First-principles data

Formula  Symmetry  Case  Theory  Remark  Result
V₃Cr₃Mn₂  Pmmm  Va_{V}× center (site 3 of 3), 32-site supercell, all Δμ = 0 relative to the elemental phases  SCAN+rVV10  doubtful: it includes the strain energy of another functional's geometry  defect formation energy 4.6 eV
Hf6Ta2C5N3  Pm  neutral N vacancy (site 2 of 3), 32-atom cell  HSE06 hybrid DFT  -  density of states within about 0.4 eV of the Fermi energy 0.224 states/eV per atom